First-principles data

IrCuCa$_3$O$_6$ (C2/c, no. 15), (110) slab, top layer O, then Ca, from the bulk band edges | r²SCAN | electron affinity 3.66 eV
Y$_2$S$_3$ (Pnma, no. 62), (001) slab, top layer Y, then S, from the bulk band edges | r²SCAN | electron affinity 3.66 eV
Zn$_3$CdSe$_4$ (Amm2, no. 38), (001) slab, top layer a half layer of Zn, then Se, from the bulk band edges | HSE | electron affinity 3.90 eV
Ca$_4$GeSi (R$\bar{3}$m, no. 166), (01$\bar{1}$2) slab, top layer 2 Ca, then GeSi, from the bulk band edges | r²SCAN | electron affinity 2.16 eV
CrGaCu$_2$O$_4$ (P$\bar{3}$m1, no. 164), (10$\bar{1}$0) slab, top layer CuO$_2$, then GaCr, from the bulk band edges | HSE | electron affinity 3.08 eV
cotunnite-type SrH2 (Pnma), (001) surface, ending in H over Sr, from the bulk band edges | r²SCAN | electron affinity 0.91 eV
CaC$_2$O$_4$ (Pmna, no. 53), (100) slab, top layer 2 O, then C, from the bulk band edges | HSE | electron affinity 3.37 eV
olivine-type CaYGaO4 (Pnma), (301) surface, ending in O over O and Ga, from the bulk band edges | r²SCAN | electron affinity 2.34 eV
ZrY$_6$O$_{12}$ (R$\bar{3}$, no. 148), (10$\bar{1}$1) slab, top layer O, then O and Y, from the bulk band edges | r²SCAN | electron affinity 5.47 eV
TaMg$_2$N$_3$ (Cmc2$_1$, no. 36), (110) slab, top layer N, then MgTaN, from the bulk band edges | r²SCAN | electron affinity 1.05 eV
BiCa$_2$Ba$_2$SbS (I4mm, no. 107), (112) slab, top layer a half layer of S, then Bi, from the bulk band edges | HSE | electron affinity 3.21 eV
FeC6H2O4N2·2H2O (P-1), (110) surface, ending in 2 H over O and FeC6H2O4N2, from the bulk band edges | r2SCAN+rVV10 | electron affinity 3.46 eV
Mg3Te2Se (Cc), (010) surface, ending in MgTeSe over Mg, from the bulk band edges | HSE | electron affinity 3.20 eV
Zn$_2$HgMgSe$_4$ (I$\bar{4}$2m, no. 121), (110) slab, top layer Zn$_2$Se$_2$, then MgHgSe$_2$, from the bulk band edges | HSE | electron affinity 4.40 eV
PtSi3P2 (P1), (014) surface, ending in PtSi2.5P1.5 (out of PtSi3P2) over PtSi3P2, from the bulk band edges | r²SCAN | electron affinity 4.31 eV
SrGeWO$_6$ (P312, no. 149), (11$\bar{2}$0) slab, top layer a half layer of O, then a half layer of O and O, from the bulk band edges | r²SCAN | electron affinity 5.26 eV
TiHf$_3$O$_8$ (I$\bar{4}$2m, no. 121), (001) slab, top layer 2 O, then 2 Hf, from the bulk band edges | HSE | electron affinity 3.69 eV
TeSeO (P2$_1$/m, no. 11), (100) slab, top layer Se, then O, from the bulk band edges | r2SCAN+rVV10 | electron affinity 4.30 eV
Fe$_2$K$_4$O$_5$ (P2$_1$/c, no. 14), (010) slab, top layer O, then O and KFe, from the bulk band edges | HSE | electron affinity 0.32 eV
Y2Si2O7 (P21/m), (12-1) surface, ending in 2 O over 2 O and O, from the bulk band edges | r²SCAN | electron affinity 2.79 eV
AlInZnO$_4$ (Cmcm, no. 63), (110) slab, top layer ZnAl, then O, from the bulk band edges | HSE | electron affinity 3.75 eV
VKO$_3$ (Pbcm, no. 57), (010) slab, top layer O, then K, from the bulk band edges | r²SCAN | electron affinity 3.63 eV
SnSrTeO$_6$ (P312, no. 149), (0001) slab, top layer a half layer of Sr, then 3 O, from the bulk band edges | r²SCAN | electron affinity 1.66 eV
ZnCaSrAs$_2$ (Cmc2$_1$, no. 36), (010) slab, top layer Sr, then As, from the bulk band edges | HSE | electron affinity 1.58 eV